Computed values

With HSE, we obtain for K<sub>2</sub>Li<sub>2</sub>CuPdS<sub>4</sub> (Cm) a D(E) averaged from about 0.2 eV below to about 0.2 eV above E<sub>F</sub> of 0.216 states/eV per atom.
With LDA, we obtain for Ti<sub>6</sub>NiAl (Pm-3) a D(E) averaged from about 0.2 eV below to about 0.2 eV above E<sub>F</sub> of 1.311 states/eV per atom.
Calculations on Sb<sub>2</sub>AsBi (I-42d) with r²SCAN (remark: doubtful) yield a D(E) averaged from about 0.2 eV below to about 0.2 eV above E<sub>F</sub> of 0.576 states/eV per atom.
Calculations on TaPt2S2Se4 (P3m1) (+2% uniaxial strain along [11-20], other dimensions held) with HSE06+D3(BJ) yield a D(E) averaged from about 0.2 eV below to about 0.2 eV above E<sub>F</sub> of 0.190 states/eV per atom.